## Ca₂Mn₂C₂N (C2/m, #12)
r²SCAN results
main component V_zz of the EFG tensor at Ca: 2.62 ×10²¹ V/m²
η_Q(Ca): 0.61
magnitude of the Ca quadrupole coupling constant: 2.58 MHz
highest NQR transition frequency for Ca: 0.531 MHz
main component V_zz of the EFG tensor at Mn: 4.06 ×10²¹ V/m²
η_Q(Mn): 0.33

## FeSb₂ (iron diantimonide) (Pnnm, #58)
r²SCAN results
D_calc: 7.84 g/cm³
measured: density 8.154 g/cm³ (loellingite, 298 K)

## Ag₉Al₂Sn (P4/mmm, #123)
r²SCAN results
Ag 4d electron count per atom (filled states): 9.8
occupied Ag 4d band center relative to the Fermi level: -5.21 eV
Al 3p electron count per atom (filled states): 2.6
occupied Al 3p band center relative to the Fermi level: -3.50 eV
Sn 5s electron count per atom (filled states): 1.7
occupied Sn 5s band center relative to the Fermi level: -7.46 eV

## SrCdP₄O₁₂ (P2₁/c, #14)
r²SCAN results
average Bader charge of Sr: 1.73 e
average Bader charge of Cd: 1.49 e
average Bader charge of P: 3.88 e
average Bader charge of O: -1.56 e

## Rb₃IO₅ (Cmcm, #63)
r²SCAN results
remark: elastically unstable
elastic constant C44: -1.0 GPa
elastic constant C55: 21.0 GPa
elastic constant C66: 18.7 GPa

## Ni₄ZnN (C2/c, #15)
r²SCAN results
Ni–N nearest-neighbor distance: 1.84 Å
Ni–Zn nearest-neighbor distance: 2.51 Å

## EuGaSnH (P3m1, #156)
HSE results
calculated smallest valence-to-conduction band separation at the same k-point: 1.11 eV

## Sc6Ru5In (Immm)
r²SCAN results
Sc 3d electron count per atom (filled states): 1.8
occupied Sc 3d band center relative to the Fermi level: -1.86 eV
Ru 4d electron count per atom (filled states): 7.6
occupied Ru 4d band center relative to the Fermi level: -1.79 eV
In 5s electron count per atom (filled states): 1.2
occupied In 5s band center relative to the Fermi level: -6.32 eV

## GdBO3 (C2/c)
HSE results
calculated band-gap energy: 6.99 eV

## Mg₂ZrPt₃ (P4/mmm, #123)
r²SCAN results
average Bader charge of Mg: 1.62 e
average Bader charge of Zr: 1.64 e
average Bader charge of Pt: -1.63 e

## Fe5Ir3 (Cmmm)
r²SCAN results
ΔH_f: -0.17 eV/atom

## LaPdSb₂ (P4/nmm, #129)
r2SCAN+rVV10 results
DOS at the Fermi level (SOC included): 0.68 per eV per atom

## brannerite-type cadmium metavanadate
r²SCAN results
modulus of rigidity: 44.6 GPa
elastic modulus: 114 GPa
negative ratio of transverse to axial strain: 0.27
D_calc: 4.80 g/cm³
bulk modulus (K): 70.0 GPa
universal anisotropy factor A_U: 1.4
measured: density 4280 kg/m³

## BaSc₂Bi₂S (P4/mmm, #123)
r2SCAN+rVV10 results
main component V_zz of the EFG tensor at Ba: -0.84 ×10²¹ V/m²
η_Q(Ba): 0.00
magnitude of the Ba quadrupole coupling constant: 4.80 MHz
highest NQR transition frequency for Ba: 2.40 MHz
main component V_zz of the EFG tensor at Sc: 5.19 ×10²¹ V/m²
η_Q(Sc): 0.94

## Bi₃O₄Cl (C2/c, #15)
r²SCAN results
modulus of rigidity: 22.4 GPa
elastic modulus: 56.5 GPa
negative ratio of transverse to axial strain: 0.26
D_calc: 7.90 g/cm³
bulk modulus (K): 39.5 GPa
universal anisotropy factor A_U: 0.57

## Sr₂AgO₂F₂ (I4/mmm, #139)
r²SCAN results
L* (CIELAB colour): 47
a* coordinate in CIELAB color space: 43
CIELAB b*: 40
metric chroma C*_ab: 58

## Na₂HfS₃ (C2/m, #12)
HSE results
calculated band-gap energy: 3.01 eV

## LaAgSbO (P4/nmm, #129)
r²SCAN results
L* (CIELAB colour): 49
a* coordinate in CIELAB color space: -2
CIELAB b*: -23
metric chroma C*_ab: 23

## Fe₂Pd (Fd-3m, #227)
r²SCAN results
plasma frequency: 5.80 eV
RMS Fermi velocity: 5.91 ×10⁵ m/s
figure of merit ρ_0λ: 10.1 ×10⁻¹⁶ Ω m²
degree of transport spin polarisation: 49 %

## SmAgSi (P-62m, #189)
r²SCAN results
reflectance at 450 nm: 51 %
reflectance at 550 nm: 48 %
reflectance at 633 nm: 47 %
reflectance at 650 nm: 47 %

## Sr₅Ca₃Mn₅Ti₃O₂₄ (P1, #1)
r2SCAN+U results
elastic constant C11: 298 GPa
elastic constant C12: 128 GPa
elastic constant C13: 152 GPa
elastic constant C22: 311 GPa
elastic constant C23: 112 GPa
elastic constant C33: 286 GPa

## Ba₆AuIn (R-3, #148)
r²SCAN results
d ln M/d ln V: 0.40
bulk modulus (K): 11.4 GPa

## Zr₆Pt₇Al₁₆ (Fm-3m, #225)
r²SCAN results
modulus of rigidity: 93.1 GPa
elastic modulus: 234 GPa
negative ratio of transverse to axial strain: 0.25
D_calc: 8.26 g/cm³
bulk modulus (K): 159 GPa
universal anisotropy factor A_U: 0.12

## NaCaLuH₆ (P-6, #174)
r²SCAN results
modulus of rigidity: 40.7 GPa
elastic modulus: 96.9 GPa
negative ratio of transverse to axial strain: 0.19
D_calc: 4.19 g/cm³
bulk modulus (K): 51.9 GPa
universal anisotropy factor A_U: 0.13